First-principles data

Q: What does r2SCAN give for OTi₄ (Pmmm, No. 47)?
A: The density is 4.88 g/cm³, the energy above competing phases is 16 meV/atom, the cohesive energy is 5.53 eV/atom and the states at Fermi level is 0.66 per eV per atom.

Q: What does r2SCAN+rVV10 give for Ba3Pd2Bi3 (Cmcm)?
A: The density is 8.29 g/cm³, the energy above competing phases is 32 meV/atom, the cohesive energy is 3.79 eV/atom and the states at Fermi level is 0.35 per eV per atom.

Task: estimate the r2SCAN+rVV10 result for Sc2ZrN3 (P2/m).
Answer: density 5.37 g/cm³, energy above competing phases -3 meV/atom, cohesive energy 7.03 eV/atom and states at Fermi level 0.17 per eV per atom

Q: What does r2SCAN give for Ir2Pt (P-3m1)?
A: The density is 22.02 g/cm³, the energy above competing phases is 47 meV/atom, the cohesive energy is 6.60 eV/atom and the states at Fermi level is 1.11 per eV per atom.

Task: estimate the r2SCAN result for NSb₃Ti₅ (P6₃/mcm, No. 193).
Answer: density 6.82 g/cm³, energy above competing phases 49 meV/atom, cohesive energy 4.82 eV/atom and states at Fermi level 0.69 per eV per atom

Q: What does r2SCAN give for B₁₈CaW₅ (P3m1, No. 156)?
A: The density is 8.29 g/cm³, the energy above competing phases is 230 meV/atom, the cohesive energy is 6.54 eV/atom and the states at Fermi level is 0.19 per eV per atom.

Task: estimate the r2SCAN result for Al₂₄B₇N₃₂V (P1, No. 1).
Answer: density 3.27 g/cm³, energy above competing phases 218 meV/atom and cohesive energy 5.84 eV/atom

Q: What does r2SCAN give for HfZr (P-6m2, No. 187)?
A: The density is 9.77 g/cm³, the energy above competing phases is 31 meV/atom, the cohesive energy is 6.02 eV/atom and the states at Fermi level is 0.68 per eV per atom.

Q: What does PBEsol give for B₆Nb₂Ti₃ (Cmmm, No. 65)?
A: The density is 5.87 g/cm³, the energy above competing phases is 1 meV/atom and the states at Fermi level is 0.32 per eV per atom.

Task: estimate the r2SCAN result for MgP₄Si₂Zn (I-4, No. 82).
Answer: density 2.81 g/cm³, energy above competing phases 16 meV/atom and cohesive energy 3.71 eV/atom

Q: What does r2SCAN give for Ta4GaSi (I422)?
A: The density is 13.88 g/cm³, the energy above competing phases is 25 meV/atom, the cohesive energy is 7.01 eV/atom and the states at Fermi level is 0.48 per eV per atom.

Task: estimate the r2SCAN+rVV10 result for CoCr3Te8 (C2/m).
Answer: density 6.79 g/cm³, energy above competing phases 47 meV/atom, cohesive energy 3.31 eV/atom and states at Fermi level 0.48 per eV per atom

Task: estimate the r2SCAN result for Cu₅Ga₃La₂ (P4mm, No. 99).
Answer: density 7.40 g/cm³, energy above competing phases 46 meV/atom, cohesive energy 3.96 eV/atom and states at Fermi level 0.50 per eV per atom

Task: estimate the r2SCAN+rVV10 result for AgZnInTe3 (Cm).
Answer: density 5.87 g/cm³, energy above competing phases 14 meV/atom and cohesive energy 2.86 eV/atom

Task: estimate the PBEsol result for SSc₂ (P4/nmm, No. 129).
Answer: density 3.38 g/cm³, energy above competing phases 34 meV/atom and states at Fermi level 0.84 per eV per atom

Task: estimate the r2SCAN result for SrMgAg (Pnma).
Answer: density 4.37 g/cm³, energy above competing phases -4 meV/atom, cohesive energy 2.36 eV/atom and states at Fermi level 0.57 per eV per atom